First-principles data

formula & symmetry & case & method & remark & result & experiment \\
\hline
Sr3LaTa2Fe2O12 & P1 & - & HSE12s & - & largest spin moment on one atom 4.303 μB & - \\
Mg-W-Pt compound MgWPt$_{2}$ & P4/mmm, No. 123 & neutral Pt antisite on the Mg site, simulation box of 32 atoms & DFT (r2SCAN) & - & density of states within about 0.4 eV of the Fermi level 0.452 states/eV per atom & - \\
La-Rh-Sn compound LaRh$_{6}$Sn$_{4}$ & P-6m2, No. 187 & - & PET-OMAD-S (machine-learned potential) & - & energy of formation -0.57 eV/atom & - \\
MgCdSe$_{2}$ (magnesium cadmium selenide) & P-4m2, No. 115 & Bi atom occupying a Se lattice site, sublattice concentration 1/16 & DFT (r2SCAN) & - & calculated widest gap near the Fermi level 0.631 eV; calculated gap between filled and empty levels 0.441 eV & - \\
C$_{3}$N$_{3}$Si$_{2}$Ti$_{8}$ & P-3m1, No. 164 & Zr atom occupying a Ti lattice site (next to 6 N), 4.17% Zr-doped & DFT (LDA) & - & density of states within about 0.4 eV of the Fermi level 0.329 states/eV per atom & - \\
InGaS$_{2}$ (indium gallium sulfide) & C2/c, No. 15 & (001) surface plane, thickness t = 11.9 Å & r²SCAN+SOC & - & electron affinity 3.67 eV & - \\
YCuF6 & R-3 & Zn substituting for Cu, 1 in 4 & DFT-PBEsol & - & substitution energy -1.08 eV & - \\
RuSeTe & P2$_{1}$/c, No. 14 & (001) surface plane, thickness t = 12.3 Å & LAK & doubtful: it includes the strain energy of another functional's geometry & surface energy 0.63 J/m2 & - \\
Fe-Ir compound FeIr$_{3}$ & Pm-3m, No. 221 & Mo atom occupying a Fe lattice site, 25% Mo-doped & PBEsol+DMFT & - & largest lasting moment of a d shell in the paramagnet 1.398 μB; largest instantaneous moment of a d shell 2.228 μB & - \\
Sr2Rh3Sn & R-3m & Pb substituting for Sn, 1 in 4 & hybrid DFT (HSE06) & - & density of states within about 0.4 eV of the Fermi level 0.405 states/eV per atom & - \\
Rh-Ni-Al compound RhNi$_{3}$Al$_{4}$ & P4/mmm, No. 123 & (110) surface plane, thickness t = 6.1 Å & r²SCAN+rVV10 & - & density of states within about 0.2 eV of the Fermi level 0.518 states/eV per atom & - \\
RuPdO$_{4}$ (ruthenium palladium oxide) & Cmmm, No. 65 & (100) surface plane, thickness t = 9.5 Å & r²SCAN+rVV10 & doubtful: it includes the strain energy of another functional's geometry & surface energy 1.73 J/m2 & - \\
Al$_{2}$BaPo$_{4}$ & I422, No. 97 & - & DFT (r2SCAN) & - & lattice constant a 8.854 Å; lattice constant c 6.895 Å; density 6.312 g/cm³; mean distance to the nearest neighbour 2.874 Å; mean distance from Al to its 4 nearest neighbours 2.735 Å & - \\
AlB2-type B$_{2}$Mn & - & Ge atom occupying a Mn lattice site, sublattice concentration 1/8 & r²SCAN+rVV10 & not the ground state & density of states within about 0.4 eV of the Fermi level 0.357 states/eV per atom; spin polarisation near the Fermi level 48.77 %; net spin moment of the cell 22.89 μB; largest spin moment on one atom 3.499 μB & - \\
BrCuO$_{2}$Sr$_{2}$ & R-3m, No. 166 & (11-20) surface plane, thickness t = 4.0 Å & SG4 & doubtful: it includes the strain energy of another functional's geometry & surface energy 0.55 J/m2 & - \\
Si & C2/m, No. 12 & - & hybrid DFT (HSE06) & - & calculated widest gap near the Fermi level 1.190 eV; calculated gap between filled and empty levels 1.190 eV & Si (diamond, Fd-3m): band gap 1.11 eV (298 K) \\